Computed values

Si(CH3)3(N(CH3)2) on Mo(110) by rev-vdW-DF2 => smallest bond length between N of the adsorbate and Mo of the surface 2.43 angstrom, C–N bond distance in the adsorbate 1.49 angstrom, N–Si bond distance in the adsorbate 1.84 angstrom, d_max(Si-C) within the adsorbate 1.89 angstrom